DFT results

RPBE//rev-vdW-DF2 predicts that chd adsorbed on Ru(0001) precovered with 3.1 Me-amd per nm² (1.59 nm² cell, Me-amd: N,N'-dimethylacetamidinate, chd: 1,3-cyclohexadiene) (remark: the same calculation in rev-vdW-DF2 missed its lab check on clean surfaces; the clean surface's cell may differ in width; it binds differently on the clean surface) has an E<sub>ads</sub> − E<sub>ads</sub>(clean surface), positive if weaker of 0.92 eV.